Calculated properties

rev-vdW-DF2 run on the reaction cyclo[CH(SiH2)CHCHCHCH]* → (Cp)* + SiH2* on Si/Ti-terminated Ti5Si3(0001) (remark: the program warned about an electronic state) finished: Si-C distance in the transition state (breaking bond) = 2.42 Å, magnitude of the transition state's imaginary frequency (rigid slab) = 168 cm-1, net Bader charge on the adsorbate in the transition state = -1.20 e, zero-point correction to the forward barrier = -0.10 eV